Calculations on a surface Mo atom (bonded to 2 O and 10 Mo, and to O of the adsorbate; 1.0 Å below the adsorbate-free surface's top heavy atom) beside reacted Ti(OiPr)4 (split into C9H21O3Ti (on Mo and O) and C3H7O (on Mo)) on Mo(110)-(2×1) with 0.5 ML of O in threefold hollow sites (coverage 0.55 per nm²) with PBEsol ΔSCF on r2SCAN+rVV10 geometries (remark: its lab check passed, but had no case like this; other products may be lower) yield an EB(Mo 3d5/2) (EF = 0, calibrated to one experimental line) of 228.34 eV and a molybdenum 3d5/2 core-electron binding energy shift (ΔCEBE) from the same level in the substrate of 0.45 eV.